When the first intermediate in the aqueous cleavage of the Si-N bond of Si(NH2)3-NH2 (a cluster model of silicon nitride) by NH2O⁻ (3 further explicit waters, etchant at 1 mol/L, associative path; at this point: adduct) is calculated with ωB97M-V/SMD//B3LYP-D4, the Wiberg bond index of the Si–N bond to the leaving group is 0.68, the q_IAO(central Si) is 1.69 e, the intrinsic atomic orbital (IAO) charge of the departing nitrogen is -1.00 e and the Si-O Wiberg bond order (new bond) is 0.48.